First-principles data

DFT (PBEsol) run on rhombohedral Mg2Cd3S3Te2 (R3m, rhombohedral), uniaxial [11-20] strain of +1.6%, laterally clamped finished: E(ε) − E(0) = 1.603 meV atom⁻¹, uniaxial normal stress (compression negative) = 1.153 GPa
DFT (r2SCAN) run on VFeSb (F-43m), +1.5% uniaxial strain along [001] finished: E(ε) − E(0) = 2.763 meV atom⁻¹, uniaxial normal stress (compression negative) = 3.719 GPa
SOGGA11 run on AlBN2 (R3m), +3% biaxial strain in the (0001) plane finished: E(ε) − E(0) = 24.73 meV atom⁻¹, average in-plane stress (tensile positive) = 15.74 GPa
PET-OMAD-S (machine-learned potential) run on LaZnSi (P-6m2), +3% biaxial strain in the (0001) plane finished: E(ε) − E(0) = 15.01 meV atom⁻¹, average in-plane stress (tensile positive) = 4.131 GPa
PBEsol+D3 run on orthorhombic Al3PSb2 (Imm2, orthorhombic), (001) plane strained biaxially by +4.5%, remaining dimensions unchanged finished: E(ε) − E(0) = 43.15 meV atom⁻¹, average in-plane stress (tensile positive) = 5.379 GPa
MACE-MPA-0 (machine-learned potential) run on orthorhombic In5GaP4Sb2 (C222, orthorhombic), uniaxial [010] strain of +1%, laterally clamped finished: E(ε) − E(0) = 0.642 meV atom⁻¹, uniaxial normal stress (compression negative) = 0.726 GPa
DFT (PBEsol) run on half-Heusler NbIrGe, uniaxial [111] strain of +3%, laterally clamped finished: E(ε) − E(0) = 15.09 meV atom⁻¹, uniaxial normal stress (compression negative) = 9.294 GPa
PET-OMAD-S (machine-learned potential) run on rhombohedral Mg2Pb3 (R-3m, rhombohedral), strained +2.4% in shear between [0001] and [11-20] finished: E(ε) − E(0) = 0.045 meV atom⁻¹, shear stress τ = 0.033 GPa
revTPSS run on orthorhombic ordered Si0.5Ge0.5 (Amm2, orthorhombic), strained +1.5% in shear between [100] and [001] finished: E(ε) − E(0) = 1.039 meV atom⁻¹, shear stress τ = 1.034 GPa
Stillinger-Weber (force field) run on triclinic Zn6S2TeSe3 (P1, triclinic), uniaxial [001] strain of -0.75% finished: E(ε) − E(0) = 0.391 meV atom⁻¹, uniaxial normal stress (compression negative) = -0.715 GPa
DFT (r2SCAN) run on tetragonal ordered Sc0.5Al0.5N (I41/amd, tetragonal), (001) plane strained biaxially by +1.5%, remaining dimensions unchanged finished: E(ε) − E(0) = 6.269 meV atom⁻¹, average in-plane stress (tensile positive) = 6.820 GPa
DFT (PBEsol) run on kesterite Ag2ZnSiS4, uniaxial [110] strain of -0.8% finished: E(ε) − E(0) = 0.277 meV atom⁻¹, uniaxial normal stress (compression negative) = -0.551 GPa